Calculated properties

ordered Hf0.5Zr0.5SnS2Se2 (space group No. 12)
functional: DFT-LDA
remark: doubtful: it includes the strain energy of another functional's geometry
energy of mixing ΔE_mix (reference states: HfSnS2Se2 and ZrSnS2Se2, both in space group P2/m): 0.176 meV atom⁻¹